Formula; Symmetry; Method; Ratio of absorption cross-section to particle volume for a small sphere suspended in water at wavelengths of 400 to 700 nm [μm²/μm³]; Ratio of absorption cross-section to particle volume for a small sphere suspended in water at wavelengths of 700 to 1350 nm [μm²/μm³]
orthorhombic PdCu2Zn8 intermetallic; Imm2; r²SCAN; 15; 2.9
orthorhombic Sc2CuGa3 intermetallic; Pmm2; r²SCAN; 16; 5.8
orthorhombic RhAgZn6 intermetallic; Pmm2; r²SCAN; 16; 4.2
tetragonal Mg2Pd9Ag intermetallic; P4/mmm; r²SCAN; 19; 4.5
1T-TiTe2; P-3m1; r2SCAN+rVV10; 15; 6.5
tetragonal CrNi2Pt intermetallic; I-4m2; r²SCAN; 11; 3.7
tetragonal Cu5Zn4Al intermetallic; P4/mmm; r²SCAN; 20; 1.3
tetragonal scandium platinum germanide Sc2Pt9Ge; P4/mmm; r²SCAN; 8.4; 3.5
AgZnGa2; P4/mmm; r²SCAN; 5.7; 1.4
TaIr2Ge2; Pnnm; r²SCAN; 7.1; 2.5
rhombohedral SrY2Al9 intermetallic; R-3m; r²SCAN; 11; 3.3
monoclinic SrAg2Sn2 intermetallic; C2/m; r²SCAN; 17; 11